Ni2Cu3In5 in Cm / r2SCAN / ρ 8.808 g/cm³ / mean nearest-neighbour distance 2.626 angstrom / lattice parameter a 12.79 angstrom / cell parameter along the b axis 4.337 angstrom / c lattice constant 7.267 angstrom / conventional unit cell angle β 124.4 deg
Na2AgCl3 in I4/mmm / PET-MAD-S 1.6 (machine-learned potential) / second-order elastic constant C44 11.19 GPa / polycrystalline Poisson's ratio ν (Hill average) 0.316 / longitudinal acoustic velocity (polycrystalline average) 4.053 km/s / transverse elastic wave velocity in the polycrystal 2.101 km/s / Debye temperature (elastic) 250.5 K
La4Ni3Sb8 in Fmm2, Ga_Sb (site 3 of 3), substituted fraction x = 1/16 / HSE06 / substitution energy 0.83 eV
In2GaAl3Sb6 in P1, Ge_Al (site 1 of 2), substituted fraction x = 1/9 / HSE06 / calculated widest DOS gap near the Fermi level E_F 0.802 eV / calculated energy gap between occupied and unoccupied states 0.000 eV
SnSi3CGe3 in Pmm2, P_C, substituted fraction x = 1/4 / PBEsol / DOS near E_F (about ±0.4 eV) 0.163 states/eV per atom
CdHgSSe in P3m1, (11-20) surface, 10.6 Å film / BEEF-vdW / E_vac − E_CBM 4.80 eV
Fe3Co2Pt4Ni in Pmm2, (110)-oriented surface, thickness t = 6.4 Å / PBEsol / E_vac − E_F 5.22 eV
SrCuSeF in P4/nmm, (100)-oriented surface, thickness t = 4.0 Å / SOGGA / E_vac − E_CBM 2.90 eV
YIrSn in Pnma, (001)-oriented surface, thickness t = 11.9 Å / PBEsol / E_vac − E_F 3.42 eV
SrPdSn3 in I4mm / HISS / DOS near E_F (about ±0.4 eV) 0.261 states/eV per atom
Al2Te3 in Cc / PBEsol / mean atomic volume 31.1 Å^3/atom
Ag2SiTe3 in P21/c, (010)-oriented surface, thickness t = 7.3 Å / optB88-vdW (remark: doubtful: it includes the strain energy of another functional's geometry) / surface energy γ 0.32 J/m²
Cd2SSe in P-1, P_Se (site 2 of 2), substituted fraction x = 1/9 / HSE06 / calculated widest DOS gap near the Fermi level E_F 0.815 eV / calculated energy gap between occupied and unoccupied states 0.000 eV
Mg2ZnN2 in I4/mmm, (110)-oriented surface, thickness t = 6.6 Å / r2SCAN+D3(BJ)-ATM / IP 4.53 eV
ScNiAl2 in Cmcm / SevenNet-0 (machine-learned potential) / formation energy -0.67 eV atom⁻¹
MgAl2SeS3 in Cm / PET-OMat-S+D3(BJ) (machine-learned potential) / transverse elastic wave velocity in the polycrystal 2.796 km/s / Debye temperature (elastic) 332.0 K